First-principles data

crystal & symmetry & theory & lowest optical phonon frequency at Γ (imaginary shown as negative) [1/cm] \\
\hline
ErHgSn & F-43m, No. 216 & SevenNet-0 (machine-learned potential) & 102.0 \\